{"compound": "Sc-Ru-Al compound ScRuAl₅", "space_group": "P4/mmm, No. 123", "system": "Pt substitutional on Ru, 1 in 4", "method": "DFT-r2SCAN", "remark": "doubtful", "energy of substitution [eV]": -1.05}
{"compound": "niobium nickel silicide (NbNi₂Si₂)", "space_group": "I4/mmm, No. 139", "system": "Cu substitutional on Ni, 1 in 10", "method": "MACE-MPA-0 (machine-learned potential)", "energy of substitution [eV]": 0.92}
{"compound": "Sc9ZrIn2", "space_group": "P4/mmm", "system": "Y substituting for Sc (site 1 of 4), 1 in 18", "method": "WC", "remark": "doubtful: it includes the strain energy of another functional's geometry", "energy of substitution [eV]": 0.29}
{"compound": "Bi₄STe₅", "space_group": "P1, No. 1", "system": "Ge substitutional on Bi (site 4 of 4), 1 in 12", "method": "MACE-MPA-0+D3(BJ) (machine-learned potential)", "energy of substitution [eV]": 0.34}
{"compound": "Ir-Ga-Al compound Ir₃Ga₂Al", "space_group": "P4/mmm, No. 123", "system": "Si substitutional on Ga, 1 in 8", "method": "DFT-PBEsol", "energy of substitution [eV]": -0.04}
{"compound": "strontium lanthanum nickel oxide (SrLaNiO₄)", "space_group": "Cmcm, No. 63", "system": "Y substitutional on La, 1 in 4", "method": "r²SCAN+rVV10", "remark": "doubtful: it includes the strain energy of another functional's geometry", "energy of substitution [eV]": -0.45}
{"compound": "tantalum boride (Ta₃B₄)", "space_group": "Immm, No. 71", "system": "vanadium substitutional on Ta (12-fold site), 1 in 15", "method": "AM05", "remark": "doubtful: it includes the strain energy of another functional's geometry", "energy of substitution [eV]": 0.29}
{"compound": "Y-Sc-Ga compound Y₂ScGa₂", "space_group": "P4/mbm, No. 127", "system": "Gd substitutional on Y, 1 in 12", "method": "DFT-PBEsol", "energy of substitution [eV]": 0.11}
{"compound": "yttrium platinum gallium silicide (Y₂Pt₄Ga₃Si)", "space_group": "P-4m2, No. 115", "system": "In substitutional on Si, 1 in 4", "method": "DFT-r2SCAN", "energy of substitution [eV]": 0.67}
{"compound": "Ru-Al compound RuAl₂", "space_group": "I4/mmm, No. 139", "system": "Rh substitutional on Al, 1 in 18", "method": "WC", "remark": "doubtful: it includes the strain energy of another functional's geometry", "energy of substitution [eV]": 0.55}
{"compound": "yttrium manganese selenide (Y₂MnSe₄)", "space_group": "I4₁/amd, No. 141", "system": "In substitutional on Mn, 1 in 4", "method": "DFT (LDA)", "remark": "doubtful: it includes the strain energy of another functional's geometry", "energy of substitution [eV]": -0.23}
{"compound": "CaTlTeI", "system": "Br substitutional on I in a sheet, 1 in 9", "method": "SevenNet-l3i5 (machine-learned potential)", "energy of substitution [eV]": -0.55}
{"compound": "Ga₇P₃As₄", "space_group": "R3, No. 146", "system": "Bi substitutional on As (site 2 of 2), 1 in 8", "method": "r²SCAN+D4", "remark": "doubtful: it includes the strain energy of another functional's geometry", "energy of substitution [eV]": 1.46}
{"compound": "B2 NiMn", "space_group": "Pm-3m, No. 221", "system": "Cd substitutional on Mn, 1 in 16", "method": "r²SCAN+rVV10", "energy of substitution [eV]": 0.96}
{"compound": "Ti-Ir-In compound Ti₃Ir₄In", "space_group": "P4/mmm, No. 123", "system": "Ge substitutional on In, 1 in 4", "method": "DFT-r2SCAN", "energy of substitution [eV]": -0.11}
{"compound": "β-SrSi₂", "system": "Zr substitutional on Sr, 1 in 10", "method": "DFT-HSE06", "energy of substitution [eV]": 0.57}